- Os1 Pb1 Sn1 (Ima2, #46): r²SCAN density of states within about 0.2 eV of the Fermi level 0.834 states/eV per atom
- V1 W7 (P4/mmm, #123): GGA-PBEsol bulk modulus 310 GPa
- Pb7 S1 Se4 Te2 (R-3m, #166): GGA-PBEsol volume 29.3 Å³ per atom
- InAl5B2N8 (P3m1): PET-OMat-S (machine-learned potential) energy of formation -0.90 eV per atom
- plutonium dodecaboride (PuB12) (Fm-3m, #225): PBEsol+SOC density of states within about 0.4 eV of the Fermi level 0.264 states/eV per atom, largest spin moment on one atom 3.758 μB, largest orbital moment on one atom, in size 1.494 μB
- Hg1 Pb2 Se4 Sn1 (P2/m, #10): MS2 (remark: doubtful: it includes the strain energy of another functional's geometry) energy of formation -0.36 eV per atom
- Al1 Ba1 Ge1 H1 (P3m1, #156): GGA-PBEsol lowest optical phonon at the zone centre (negative if imaginary) 106.6 cm⁻¹
- Hf8 Zn1 (I4/mmm, #139): PET-OMat-S (machine-learned potential) elastic constant C44 62.38 GPa, Poisson's ratio (Hill average) 0.310, longitudinal speed of sound in a polycrystal 3.408 km/s, transverse speed of sound in a polycrystal 1.788 km/s, elastic Debye temperature 213.9 K
- Ir1 Ru5 (Cmmm, #65): PBEsol+DMFT calculated band gap 0.00 eV
- alpha-oxygen (C2/m, #12), -4.5% (100) biaxial strain, out-of-plane dimension fixed: rVV10 largest spin moment on one atom 0.645 μB
- Al4 Cu5 Ni1 (P3m1, #156): HISS density of states within about 0.2 eV of the Fermi level 0.232 states/eV per atom, spin polarisation near the Fermi level -2.40 %, largest spin moment on one atom 1.278 μB
- Ga1 Gd1 O3 (Cmcm, #63): GGA-PBEsol volume 11.0 Å³ per atom
- Mn1 Ta4 (I4/m, #87): GGA-PBEsol density of states within about 0.2 eV of the Fermi level 0.851 states/eV per atom, shear modulus (Hill average) 65.07 GPa, Young's modulus (Hill average) 177.8 GPa, elastic constant C11 298.4 GPa, elastic constant C12 176.0 GPa, elastic constant C13 183.4 GPa
- Co2NiAl (Fm-3m), -1.6% uniaxial strain along [111]: PBEsol+SOC density of states within about 0.2 eV of the Fermi level 1.009 states/eV per atom, largest spin moment on one atom 0.959 μB, largest orbital moment on one atom, in size 0.055 μB
- KBrF6 (R-3m): HSE calculated band gap 5.02 eV
- Ge2 Ni6 Si1 (P-62m, #189): PET-OMat-S (machine-learned potential) bulk modulus 144 GPa
- Ir2CoNiAl4 (P4mm): GGA-PBEsol elastic constant C13 170.9 GPa, elastic constant C33 276.4 GPa, elastic constant C44 136.3 GPa, largest spin moment on one atom 0.473 μB, Poisson's ratio (Hill average) 0.284, longitudinal speed of sound in a polycrystal 5.908 km/s
- Nb2CoCu (I4/mmm): MACE-MPA-0 (machine-learned potential) volume 14.7 Å³ per atom
- Al2 Co6 Ga3 In1 (Cm, #8): r²SCAN density of states within about 0.4 eV of the Fermi level 0.586 states/eV per atom
- triiron boride (Fe3B) (Pnma, #62): HISS density of states within about 0.4 eV of the Fermi level 0.213 states/eV per atom, spin polarisation near the Fermi level -14.33 %, largest spin moment on one atom 2.981 μB
- Co1 Mn1 Y1 (Pmma, #51): PET-OMat-S (machine-learned potential) bulk modulus 112 GPa
- Ir1 Ru2 Sc1 (P4/mmm, #123): LDA volume 14.3 Å³ per atom
- Cu2CrGeSe4 (I-42m), +3% biaxial strain in the (001) plane: GGA-PBEsol density of states within about 0.2 eV of the Fermi level 0.373 states/eV per atom, spin polarisation near the Fermi level 82.58 %, largest spin moment on one atom 3.280 μB, energy relative to the unstrained cell 5.587 meV/atom, mean in-plane stress, positive in tension 1.574 GPa
- fluorosilane (SiH3F) (P2_1/c, #14): HSE06+D3 volume 13.6 Å³ per atom
- In1 Ru4 Sc5 (P4/mmm, #123): HSE elastic constant C33 169.5 GPa, elastic constant C44 51.96 GPa, Poisson's ratio (Hill average) 0.292, longitudinal speed of sound in a polycrystal 5.349 km/s, transverse speed of sound in a polycrystal 2.897 km/s, elastic Debye temperature 370.7 K
- MgMn4Se2Te3 (I-4m2), spins ferromagnetic: GGA-PBEsol calculated band gap 0.00 eV
- ordered Mg0.5Zn0.5S0.5Se0.5 (Pm, #6): GGA-PBEsol shortest distance from Mg to its first shell of neighbours 2.432 Å, longest distance from Mg to its first shell of neighbours 2.552 Å
- Al5 Ni2 Rh1 (Imm2, #44): AM05 density of states within about 0.2 eV of the Fermi level 0.315 states/eV per atom
- InAl2NSb2 (P3m1), on the lattice of InAl2NAs2: LDA calculated band gap 0.00 eV
- Cu4 Ni3 Ru1 (Cmm2, #35), +3.38% [010]/[100] shear strain: HSE density of states within about 0.2 eV of the Fermi level 0.288 states/eV per atom, spin polarisation near the Fermi level -17.99 %, largest spin moment on one atom 1.459 μB
- C2N2S4 (P21/c): N12 (remark: doubtful: it includes the strain energy of another functional's geometry) energy of formation 0.41 eV per atom
- Na2 O2 Sr1 (P-3m1, #164): BLYP bulk modulus 60 GPa